DFT results

AlEt3 adsorbed on bare Cu(100), coverage 0.99 per nm², intact by rev-vdW-DF2 => d_min(Al_ads-Cu_surf) 2.50 Å